InAuPdLa in R3m / PET-MAD-S 1.6 (machine-learned potential) (remark: without LO-TO splitting) / highest zone-center phonon 159 cm-1
Ni₂ZrMg in Amm2 / SevenNet-0 (machine-learned potential) (remark: without LO-TO splitting) / highest zone-center phonon 258 cm-1
ordered AlP₀.₂As₀.₂Sb₀.₆ in R3m / PBEsol (remark: without LO-TO splitting) / highest zone-center phonon 420 cm-1
Ti₂In₂O₇ in C2/m / PBEsol (remark: without LO-TO splitting) / highest zone-center phonon 865 cm-1
CuNi₄Pt₅ in P4/mmm / PBEsol (remark: without LO-TO splitting) / highest zone-center phonon 250 cm-1
AuPd₂Zr in I4/mmm / EAM (force field) (remark: without LO-TO splitting) / highest zone-center phonon 196 cm-1
HfNbCS in P-6m2 / PBEsol (remark: without LO-TO splitting) / highest zone-center phonon 646 cm-1
AgPd₂Zr in P4/mmm / PBEsol (remark: without LO-TO splitting) / highest zone-center phonon 208 cm-1